r2SCAN+D3(BJ) predicts that ordered In0.375Ga0.625Se0.625S0.375 (space group P3m1) (at a pressure of 3 GPa) has a relative change in volume ΔV/V0 of -7.520 %.